At the r²SCAN level, BaPt2GeSi (No. 129) shows a per-atom electron population of the occupied Ba(5p) states of 6.0, an occupied Ba 5p band center relative to the Fermi level of -13.02 eV, a per-atom electron population of the occupied Pt(5d) states of 9.0, an occupied Pt 5d band center relative to the Fermi level of -3.67 eV, a per-atom electron population of the occupied Ge(4s) states of 1.6 and an occupied Ge 4s band center relative to the Fermi level of -8.38 eV.